Computed values

wurtzite AlN with Zn on 16.7% of the cation sites and Si on 16.7% of the cation sites, (0001) film at -3% biaxial strain, one quasi-random Al32Zn8Si8N48 cell, uniform polarization reversal through the layered hexagonal structure | r2SCAN+rVV10 (remark: this method missed its lab check; real films switch at far lower fields) | intrinsic coercive field from the path's steepest slope (forward): 61.3 MV/cm | intrinsic coercive field from the path's steepest slope (backward): 63.4 MV/cm
a-Al2O3 between molybdenum (110) contacts, Al atom (bonded to 4 O at 1.75 to 1.82 Å; 3.1 Å into the amorphous Al2O3 from the electrode's outer plane) in a stack | r2SCAN ΔSCF (remark: atoms' shifts narrowly missed their lab check; one small model of the interface; the stack has a lower, rebuilt form; the shift's zero is unsure by a few tenths of an eV; the frozen core made Al's shifts 12% off in test molecules) | core-level Al 2p binding-energy shift (relative to the mean line 3 to 5.5 Å from the metal in the amorphous Al2O3): 0.03 eV
outward diffusion of H at the N-terminated ε-TaN(10-11) surface, 9.5 at./nm² of adsorbed H (8 per simulation cell), weakest-bound atom migrating from the deeper (2.15–4.3 Å) to the shallower (≤ 2.15 Å) subsurface region, most stable site in each, others as surface spectators | r2SCAN+rVV10 on rescaled rev-vdW-DF2 geometries (remark: not checked against measurements) | overall barrier (without zero-point energy): 2.24 eV
(111) surface of germanium with one H atop every top-layer Ge atom, etch step (*Ge)SiBr3 + Br(g) → *Ge• + SiBr4(g) (Br• breaking the last Si-Ge back bond, from the Si side), surface area of 1.25 nm² per cell | rev-vdW-DF2//r2SCAN+rVV10 (remark: not checked against measurements; the gas has taken charge in one state, which semilocal DFT tends to put too low; without the halogen atom's spin-orbit coupling) | adsorption energy before reaction (negative if bound): -0.47 eV
the aqueous cleavage of the Si-O bond of Si(OH)2F-OSi(OH)3 (a cluster model of SiO2) by H3PO4, 4 further explicit waters, etchant at 1 mol/L, an alternative to the lowest path found, associative path | PBE0-D3(BJ)/SMD//B3LYP-D4 (remark: this method missed its lab check) | Gibbs energy barrier at 25 °C (largest rise from the reactants or any minimum reached first): 58.2 kJ/mol
Y on Hf's site near the interface of amorphous HfO2 on amorphous SiO2, 0.1 Å into the amorphous HfO2 from interface 2, at a site bonded to 7 O | HSE06 (remark: one site in one model) | net spin moment (charge state -1): 0.00 μB | length of the Y atom's shortest bond, to O (charge state -1): 2.171 Å | intrinsic atomic orbital (IAO) charge of the Y atom (charge state -1): 1.33 e
the reaction Al(N(CH3)2)I* → AlI* + N(CH3)2* on Al-terminated D023-ZrAl3(110) | rev-vdW-DF2 (remark: this method missed its lab check) | activation barrier from the adsorbed reactant: 0.93 eV
CoCp(CO)2 adsorbed on aminated monoclinic HfO2(001), with 3.8 bridging NH2 and 3.8 bridging OH per nm², coverage 0.95 per nm², reacted: CoC7H7NO2 (with NH2 from the surface, on Hf) | r2SCAN+rVV10 (remark: not checked against measurements; the surface is metastable, as it has a lower form; other products may be lower) | reactive adsorption energy from the gas (negative if exothermic): -0.80 eV